According to HISS, H interstitial in amorphous In-Si-O (In:Si = 14:1) (remark: a learned potential made the glass; not checked against measurements; some of its traps are shallow in r2SCAN, and may ionise in a larger cell) has a σ of ε(+1/-1) over sites of 0.27 eV and a standard deviation over sites of the transition level ε(+1/-1), including any exothermic hop at each charge of 0.25 eV.

According to DD-PBE0, H interstitial in amorphous In-La-O (In:La = 5:1) (remark: a learned potential made the glass; not checked against measurements) has a standard deviation of ε(+1/-1) across sites (hydride only for q = -1) of 0.29 eV.

According to DD-PBE0, H interstitial in amorphous In-Ti-O (In:Ti = 5:1) (remark: a learned potential made the glass; not checked against measurements; single trapped electrons weren't searched, and may be lower in hybrids; some of its traps are shallow in r2SCAN, and may ionise in a larger cell) has a σ of ε(+1/-1) over sites of 0.21 eV and a standard deviation over sites of the transition level ε(+1/-1), including any exothermic hop at each charge of 0.20 eV.

According to HSE06 (relaxed in HSE06), H interstitial in amorphous In-Ge-O (In:Ge = 5:1) (remark: a learned potential made the glass; not checked against measurements; the RPA puts such levels lower in energy; some of its traps are shallow in r2SCAN, and may ionise in a larger cell) has a σ of ε(+1/-1) over sites of 0.18 eV and a standard deviation over sites of the transition level ε(+1/-1), including any exothermic hop at each charge of 0.18 eV.

According to HISS, hydrogen interstitial (H_i) in a-In-Sn-Zn-O with In:Sn:Zn = 4:1:1 (remark: a learned potential made the glass; not checked against measurements; some of its traps are shallow in r2SCAN, and may ionise in a larger cell) has a σ of ε(+1/-1) over sites of 0.25 eV and a standard deviation over sites of the transition level ε(+1/-1), including any exothermic hop at each charge of 0.25 eV.

At the DD-PBE0 level, V_O containing one H in amorphous In_1Ga_1Sn_1O_x (remark: a learned potential made the glass; not checked against measurements; some of its traps are shallow in r2SCAN, and may ionise in a larger cell; at some sites another trap is over 1 eV lower) shows a σ of ε(+1/-1) over sites of 0.25 eV and a standard deviation over sites of the transition level ε(+1/-1), including any exothermic hop at each charge of 0.34 eV.

According to DD-PBE0, a V_O filled by one H in amorphous In-Sb-O, In:Sb = 5:1 (remark: a learned potential made the glass; not checked against measurements; some of its traps are shallow in r2SCAN, and may ionise in a larger cell) has a σ of ε(+1/-1) over sites of 0.11 eV and a standard deviation over sites of the transition level ε(+1/-1), including any exothermic hop at each charge of 0.17 eV.

According to DD-PBE0, Cl on O's site in amorphous In-Zn oxide (In:Zn = 1:1) (remark: a learned potential made the glass; not checked against measurements; some sites trap no further electrons; some of its traps are shallow in r2SCAN, and may ionise in a larger cell) has a σ of ε(+1/-1) over sites of 0.26 eV.

At the DD-PBE0 level, oxygen vacancy in amorphous mixed In–Sn oxide, metal ratio In:Sn = 5:1 (remark: a learned potential made the glass; not checked against measurements; some of its traps are shallow in r2SCAN, and may ionise in a larger cell; leaves out sites that trap nothing; at some sites another trap is over 1 eV lower) shows a σ of ε(+2/0) over sites of 0.46 eV, a standard deviation over sites of the transition level ε(+2/0), including any exothermic hop at each charge of 0.39 eV and a standard deviation over sites of the +2/0 transition level, both charges at one site of 0.52 eV.